1. N_S in freestanding 1L MoS₂ (2H phase, biaxial strain ε = +2%): rev-vdW-DF2 (remark: not checked against measurements) formation energy in the neutral charge state with gas-phase N₂ and α-S as references 1.94 eV
2. Se-site Cr in free-standing 2H-MoSe₂ single layer: DFT-HSE06 (remark: a hybrid suits the metal reservoir poorly; not checked against measurements) formation energy when neutral (from bcc Cr and solid Se) 3.18 eV
3. W-site Ir in free-standing 2H-WS₂ single layer: DFT-HSE06 (remark: a hybrid suits the metal reservoir poorly; a lower bound, as the guest's own compounds aren't counted; not checked against measurements) E_f (q = 0, W-rich, μ_Ir = μ(fcc Ir)) 4.19 eV, E_f (q = 0, S-rich, μ_Ir = μ(fcc Ir)) 1.44 eV
4. W-site Au in free-standing 2H-WSe₂ single layer: rev-vdW-DF2 (remark: not checked against measurements) defect formation energy at q = 0 with bulk fcc Au and bcc W reservoirs 5.34 eV
5. C substituting for S in free-standing monolayer 1T-HfS₂: rev-vdW-DF2 (remark: the same atoms are lower as another defect; not checked against measurements) formation energy when neutral (from graphite and α-S) 5.00 eV
6. S_O in free-standing monolayer SnO: r2SCAN+rVV10 (remark: a lower bound, as the guest's own compounds aren't counted; not checked against measurements) E_form (neutral, Sn-rich, α-S reservoir) 0.02 eV, E_form (neutral, O-rich, α-S reservoir) 2.65 eV
7. an adatom of I on free-standing monolayer h-BN: rev-vdW-DF2 (remark: not checked against measurements) neutral-state formation energy with the I chemical potential set to elemental solid I 1.10 eV
8. Sn substituting for S in free-standing monolayer 1T-SnS₂: DFT-HSE06 (remark: not checked against measurements) formation energy when neutral (from α-Sn and α-S) 1.92 eV, defect formation energy in the neutral charge state, Sn-rich limit 1.24 eV, defect formation energy in the neutral charge state, S-rich limit 3.28 eV
9. Te-site P in free-standing 2H-MoTe₂ single layer: rev-vdW-DF2 (remark: not checked against measurements) formation energy when neutral (from black P and solid Te) 0.56 eV
10. N_Si in free-standing monolayer MoSi₂N₄: DFT-HSE06 (remark: not checked against measurements) formation energy when neutral (from N2 gas and diamond-structure Si) 9.65 eV
11. Al on Ga's site in free-standing monolayer GaS: r2SCAN+rVV10 (remark: a lower bound, as the guest's own compounds aren't counted; not checked against measurements) E_f (q = 0, Ga-rich, μ_Al = μ(fcc Al)) -0.56 eV, E_f (q = 0, S-rich, μ_Al = μ(fcc Al)) -2.02 eV
12. Mo substituting for Zr in free-standing monolayer 1T-ZrSe₂: rev-vdW-DF2 (remark: not checked against measurements) formation energy when neutral (from bcc Mo and hcp Zr) 3.64 eV